Simulation summary

## splitting of surface-bound HI into hydrogen and iodine adatoms on the (111) face of rhodium precovered with 7.0 chlorine atoms per square nanometer, 1.01 nm² cell
harmonic transition-state theory on optB88-vdW//rev-vdW-DF2 results
remark: the same calculation in rev-vdW-DF2 missed its lab check on clean surfaces' barriers; an adsorbed state may be short-lived
log10 of the forward rate constant in s⁻¹ (200 °C): 11.0
log10 of the forward rate constant in s⁻¹ (300 °C): 11.4
log10 of the forward rate constant in s⁻¹ (400 °C): 11.7

## gas-phase abstraction reaction of Ti(CH3)Cl3 with NH2 to give Ti(CH2)Cl3 and NH3
PBE0-D3(BJ)//ωB97X-D3(BJ) results
remark: the same calculation in ωB97M-V missed its lab check on activation energies
activation enthalpy at 298 K (from separated reactants, doublet path): 10.2 kJ/mol